DFT (r2SCAN) run on InAu₄Ca (Cmcm) finished: reflectivity for light of wavelength 450 nm = 61 %, reflectivity for light of wavelength 550 nm = 72 %, reflectivity for light of wavelength 633 nm = 75 %, reflectivity for light of wavelength 650 nm = 75 %
DFT (r2SCAN) run on NiTbSi₂ (Cmcm) finished: reflectivity for light of wavelength 450 nm = 46 %, reflectivity for light of wavelength 550 nm = 50 %, reflectivity for light of wavelength 633 nm = 49 %, reflectivity for light of wavelength 650 nm = 48 %
DFT (r2SCAN) run on Rh₅Mg₄Ge (P4/mmm) finished: reflectivity for light of wavelength 450 nm = 47 %, reflectivity for light of wavelength 550 nm = 55 %, reflectivity for light of wavelength 633 nm = 56 %, reflectivity for light of wavelength 650 nm = 56 %
DFT (r2SCAN) run on YGeS (P4/nmm) finished: reflectivity for light of wavelength 450 nm = 31 %, reflectivity for light of wavelength 550 nm = 50 %, reflectivity for light of wavelength 633 nm = 58 %, reflectivity for light of wavelength 650 nm = 58 %
DFT (r2SCAN) run on Ti2NiN (Cmcm) finished: reflectivity for light of wavelength 450 nm = 52 %, reflectivity for light of wavelength 550 nm = 55 %, reflectivity for light of wavelength 633 nm = 51 %, reflectivity for light of wavelength 650 nm = 51 %
DFT (r2SCAN) run on ZrVRu2 (Fm-3m) finished: reflectivity for light of wavelength 450 nm = 61 %, reflectivity for light of wavelength 550 nm = 60 %, reflectivity for light of wavelength 633 nm = 59 %, reflectivity for light of wavelength 650 nm = 59 %
DFT (r2SCAN) run on AuAg₄Mg (C2/m) finished: reflectivity for light of wavelength 450 nm = 66 %, reflectivity for light of wavelength 550 nm = 86 %, reflectivity for light of wavelength 633 nm = 91 %, reflectivity for light of wavelength 650 nm = 91 %
DFT (r2SCAN) run on PdY₄Se₃ (Cmmm) finished: reflectivity for light of wavelength 450 nm = 30 %, reflectivity for light of wavelength 550 nm = 30 %, reflectivity for light of wavelength 633 nm = 31 %, reflectivity for light of wavelength 650 nm = 30 %
DFT (r2SCAN) run on Pt3CuGa (C2/c) finished: reflectivity for light of wavelength 450 nm = 50 %, reflectivity for light of wavelength 550 nm = 57 %, reflectivity for light of wavelength 633 nm = 62 %, reflectivity for light of wavelength 650 nm = 63 %
DFT (r2SCAN) run on HfScY₂As₄ (P2/m) finished: reflectivity for light of wavelength 450 nm = 41 %, reflectivity for light of wavelength 550 nm = 39 %, reflectivity for light of wavelength 633 nm = 35 %, reflectivity for light of wavelength 650 nm = 35 %
DFT (r2SCAN) run on Au₂LaSi (Cmcm) finished: reflectivity for light of wavelength 450 nm = 55 %, reflectivity for light of wavelength 550 nm = 53 %, reflectivity for light of wavelength 633 nm = 52 %, reflectivity for light of wavelength 650 nm = 52 %
DFT (r2SCAN) run on Ga₄Pt₂La₃ (C2/m) finished: reflectivity for light of wavelength 450 nm = 50 %, reflectivity for light of wavelength 550 nm = 54 %, reflectivity for light of wavelength 633 nm = 56 %, reflectivity for light of wavelength 650 nm = 57 %